DFT results

When kesterite Cu2ZnSnS4 is calculated with HSE06 hybrid DFT, the calculated band gap E_g is 1.31 eV.

We ran r2SCAN meta-GGA on lithium yttrium iron hydride (LiYFeH6) (space group F-43m, #216) and found that its total magnetic moment per atom is 0.00 μ_B/atom.